First-principles data

Formula	Space group	Theory	Formation energy [eV per atom]
Sc$_3$RhIn$_2$GaGe$_2$	Amm2, no. 38	r²SCAN	-0.74
Fr2NaRhF6	No. 225	r²SCAN	-2.59
Na2FeNiAs2	P-4m2	r²SCAN	-0.42
indium chromium telluride InCrTe$_2$	P$\bar{3}$m1, no. 164	r²SCAN+rVV10	-0.36
strontium iron oxide Sr$_2$FeO$_3$	Immm, no. 71	r²SCAN+U	-2.57
rubidium actinium protactinium selenide Rb$_2$Ac$_2$PaSe$_6$	C2/m, no. 12	r²SCAN+rVV10	-1.94
Pd6ZnIn3	P21/m	r²SCAN	-0.54
intermetallic SrAgGa$_4$	Cmcm, no. 63	r²SCAN	-0.25
intermetallic Y$_3$TaPt$_{12}$	P4/mmm, no. 123	r²SCAN	-1.00
copper zinc gallium telluride Cu$_2$ZnGaTe$_4$	I$\bar{4}$2m, no. 121	r²SCAN+rVV10	-0.30
strontium rhodium silver arsenide SrRhAgAs	P4/nmm, no. 129	r²SCAN	-0.64
Cs2HgU2Te6	C2/m	r²SCAN+rVV10	-0.92
sodium vanadium bromide NaVBr$_4$	P$\bar{1}$, no. 2	r²SCAN+U+rVV10	-1.26
intermetallic Cu$_2$TiGa	Fm$\bar{3}$m, no. 225	r²SCAN	-0.27
TbMo$_2$SbO$_9$	C2/c, no. 15	r²SCAN	-2.40
C10H11ClO4S	P21	r²SCAN+rVV10	-0.32
sodium ruthenium oxide Na$_3$RuO$_5$	P3$_1$21, no. 152	r²SCAN	-1.40
Sr2Pt4InGa3	P-4m2	r²SCAN	-0.90
intermetallic RhIrZnAl	F$\bar{4}$3m, no. 216	r²SCAN	-0.77
Co2In2Ga	Immm	r²SCAN	-0.01
potassium plutonium hafnium telluride K$_2$Pu$_2$HfTe$_6$	C2/m, no. 12	r²SCAN+rVV10	-1.29
NaEuGdH6	No. 143	r²SCAN	-0.60
intermetallic CaY$_2$Mg$_9$	R$\bar{3}$m, no. 166	r²SCAN	-0.07
rubidium plutonium bromide Rb$_2$PuBr$_6$	P2$_1$/c, no. 14	r²SCAN+U	-1.84
palladium phosphide Pd$_2$P	Fm$\bar{3}$m, no. 225	r²SCAN	-0.43
hafnium rhodium silicide Hf$_2$RhSi$_2$	P4/mbm, no. 127	r²SCAN	-1.01
intermetallic La$_5$YMg$_6$	Cmmm, no. 65	r²SCAN	-0.12
gallium aluminum tin selenide GaAl$_2$SnSe$_6$	C2/c, no. 15	r²SCAN+rVV10	-0.69
NiPd12In3	P4/mmm	r²SCAN	-0.34
CaP$_3$ (calcium triphosphide)	C2/m, no. 12	r²SCAN	-0.74
zirconium gallium antimonide Zr$_{10}$Ga$_3$Sb$_3$	P$\bar{6}$2m, no. 189	r²SCAN	-0.73
intermetallic Cu$_5$AgAl$_2$	Pbam, no. 55	r²SCAN	-0.12